CsAuTe [Pmma, #51], temperature: 600, doping: 20
functional: r²SCAN
PF(best axis)/PF(polycrystal) for hole doping: 2.06

KAuTe [Cmcm], temperature: 600, doping: 20
functional: r²SCAN
PF(best axis)/PF(polycrystal) for hole doping: 2.76

cadmium uranate (CdUO4) [Cmmm, #65], temperature: 600, doping: 20
functional: r²SCAN
PF(best axis)/PF(polycrystal) for hole doping: 2.06